DFT results

Q: What does PBEsol give for MgCdTe2 (#156)?
A: The lowest ω_opt(Γ) (< 0 if imaginary) is 31.51 1/cm.

Q: What does PBEsol give for a nanosheet of platinum diselenide (PtSe2) (isotropic in-plane strain of +4.8%)?
A: The electron affinity χ is 4.58 eV.

Task: estimate the AM05 result for SnSi2O6 (#5).
Answer: hole eff. mass (directional harmonic avg.) 2.931 m₀

Q: What does LDA give for titanium monosilicide (TiSi) (#65) (at 7.5 gigapascals) (remark: without LO-TO splitting)?
A: The ω_max(Γ) is 398 1/cm.

Task: estimate the vdW-DF-C09 result for Li2PdH2 (I4/mmm).
Answer: volume 9.7 A^3/atom

Q: What does MACE-MPA-0 (machine-learned potential) give for InB4Sb5 (#160)?
A: The formation energy per atom is 0.35 eV atom⁻¹.

Task: estimate the PBE+U result for CsCoAs3O9 (#1).
Answer: formation energy per atom -1.71 eV atom⁻¹

Task: estimate the PET-OMAD-S (machine-learned potential) result for Sc2VN3 (#164).
Answer: volume 10.0 A^3/atom